[r²SCAN on HSE06 geometries] monoclinic hafnium(IV) oxide, substitutional rhodium on the hafnium site (RhHf), charge +1, spin 1, about C1 symmetry, nucleus: O with 1 Rh at 2.03 Å and 3 Hf at 2.17 to 2.30 Å, 2.03 Å from the atom with the most spin: ¹⁷O nuclear quadrupole coupling e²Qq/h = -4.25 MHz, atomic spin population (Voronoi partitioning) = 0.048 electrons
[DD-PBE0 on HSE06 geometries] monoclinic zirconium(IV) oxide (P2_1/c, monoclinic), substitutional yttrium on the zirconium site next to substitutional niobium on the zirconium site (YZr–NbZr), charge -1, spin 1/2, about C1 symmetry, nucleus: O with 3 Zr at 2.12 to 2.29 Å and 1 Nb at 2.20 Å, 2.2 Å from the atom with the most spin (remark: the sign means little, as η is near 1): ¹⁷O nuclear quadrupole coupling e²Qq/h = -1.13 MHz
[r²SCAN on HSE06 geometries] HfZrO4 (Pc), C on O's site next to Sr on Hf's site, polar orthorhombic phase, Hf and Zr in alternate (001) planes, charge -1, spin 1/2, on the O site with 2 Hf and 1 Zr at a mean 2.11 Å, about C1 symmetry, nucleus: O with 1 C at 1.45 Å, 2 Zr at 2.27 to 2.28 Å and 2 Hf at 2.28 to 2.60 Å, 1.45 Å from the atom with the most spin: ¹⁷O nuclear quadrupole coupling e²Qq/h = -6.99 MHz, atomic spin population (Voronoi partitioning) = 0.087 electrons
[PBEsol on HSE06 geometries] alpha-aluminum(III) oxide (R-3c, rhombohedral), substitutional silicon on the aluminum site next to substitutional carbon on the oxygen site (SiAl–CO), charge +2, spin 1/2, about C1 symmetry, nucleus: O with 1 Si at 1.78 Å and 3 Al at 1.86 to 2.13 Å, 2.63 Å from the atom with the most spin (remark: the sign means little, as η is near 1): ¹⁷O nuclear quadrupole coupling e²Qq/h = 3.24 MHz